DFT results

Formula	Space group	Theory	Computed band-gap energy [eV]
InSnGaF$_{6}$	P3, #143	TASK	4.64